Simulation summary

B1 PbS; r²SCAN+rVV10; compression modulus 63 GPa; vs experimental value: bulk modulus = 52.9 GPa
HfNbAlC (P-3m1); PET-OMat-S (machine-learned potential); compression modulus 144 GPa
WMoTiSi3 (Amm2); MACE-MPA-0 (machine-learned potential); compression modulus 219 GPa
BaMg4Si3 (P4/mmm); PBE; compression modulus 52 GPa
CdI2 (R-3m); optB88-vdW; compression modulus 18 GPa; vs experimental value: CdI2 (phase not stated): bulk modulus = 17.4 GPa
ZrTe2 (P63/mmc); rVV10; compression modulus 31 GPa
Li6HgCl8 (Fm-3m); PBE; compression modulus 26 GPa
CdHg5Se6 (Pm); Stillinger-Weber (force field); compression modulus 52 GPa
YGa3N4 (Pm-3m), on the lattice of ScGa3N4; PBE (remark: doubtful); compression modulus 258 GPa
In5ScN6 (Cm); PET-MAD-S 1.6 (machine-learned potential); compression modulus 136 GPa
Sr2PtO2S2 (I4/mmm); MACE-MPA-0 (machine-learned potential); compression modulus 69 GPa
Ga4Te3Se (P3m1); PET-OMAD-S+D3(BJ) (machine-learned potential); compression modulus 36 GPa